When ScSbO4 [Pnc2] is calculated with r2SCAN, the lattice thermal conductivity along a at 300 K by the Boltzmann equation in r2SCAN is 17.66 W/(m K), the lattice thermal conductivity along b at 300 K by the Boltzmann equation in r2SCAN is 19.66 W/(m K), the lattice thermal conductivity along c at 300 K by the Boltzmann equation in r2SCAN is 19.13 W/(m K), the free path beyond which half of the heat is carried at 300 K by the Boltzmann equation in r2SCAN is 72.6 nm, the mean lattice thermal conductivity with one isotope of each element at 300 K by the Boltzmann equation in r2SCAN is 18.90 W/(m K) and the share of the heat-carrying phonons' scattering that is by four-phonon collisions at 300 K by the Boltzmann equation in r2SCAN is 2.1 %.

When PbTh3O8 (21-1) [P4/nbm] is calculated with r2SCAN, the ionization potential is 6.21 eV.